Calculated properties

DFT-r2SCAN run on tetragonal Hf₂TaSi₂ (P4/mbm) finished: magnetic moment = 0.0 μB/atom
DFT-r2SCAN run on orthorhombic Lu₃Fe₂Si₃ (Cmcm) finished: magnetic moment = 0.0 μB/atom
r²SCAN+rVV10 run on tetragonal Hg₃ZnTe₄ (I4̄2m) finished: magnetic moment = 0.0 μB/atom
DFT-r2SCAN run on NiNb2O6 (P42/mnm) finished: magnetic moment = 0.0 μB/atom
r²SCAN+U run on tetragonal MgNi₂F₆ (P4₂/mnm) finished: magnetic moment = 0.0 μB/atom
r²SCAN+rVV10 run on rhombohedral BaSnF₆ (R3̄) finished: magnetic moment = 0.0 μB/atom
DFT-r2SCAN run on tetragonal Sc₃S₄ (I4/mmm) finished: magnetic moment = 0.0 μB/atom
DFT-r2SCAN run on InGa7O12 (P-1) finished: magnetic moment = 0.0 μB/atom
DFT-r2SCAN run on rhombohedral Sb₃AsTe₃ (R3m) finished: magnetic moment = 0.0 μB/atom
DFT-r2SCAN run on Hf2Ge (I4/mcm) finished: magnetic moment = 0.0 μB/atom
DFT-r2SCAN run on MoGe2 (Pnma) finished: magnetic moment = 0.0 μB/atom
DFT-r2SCAN run on orthorhombic CaAuTl (Pnma) finished: magnetic moment = 0.0 μB/atom